Calculated properties

Within r2SCAN+rVV10 on r2SCAN geometries, cleavage along a (111) plane doped with Se at Al sites in Al [Fm3̄m] (3.63 Se atoms/nm² (1 per 4 primitive surface cells), charge-neutral supercell, cleaved between atomic layers 2.30 Å apart) (remark: the same calculation in r2SCAN missed its lab check) is found to have a change in the relaxed work of separation per Se atom (its segregation energy from the crystal to the new surface, negative if it embrittles) of -2.02 eV and a relative change in the relaxed work of separation (from the pure crystal's) of -53.4 %.